a single Ti adatom on Au(100) by transition-state theory on RPBE with r²SCAN+rVV10's prefactor (remark: the same calculation in r2SCAN+rVV10 missed its lab check on barriers; the adatom is metastable, as it's lower once it enters or rearranges the surface; functionals disagree on its spin; the prefactor is assumed, and may be tenfold off; only a scale, as the barrier is under 3 kT) → single-path rate of place exchange between adatom and surface atom at 25 °C 1.9e+12 s⁻¹, single-path rate of place exchange between adatom and surface atom at 100 °C 2.3e+12 s⁻¹, single-path rate of place exchange between adatom and surface atom at 250 °C 2.8e+12 s⁻¹, single-path rate of place exchange between adatom and surface atom at 400 °C 3.2e+12 s⁻¹